First-principles data

Task: estimate the PBE with spin-orbit coupling in second variation result for NaMn2As2 (I4/mmm, No. 139).
Answer: orbital moment at the site with the largest magnetic moment (PBE) 0.023 Bohr magnetons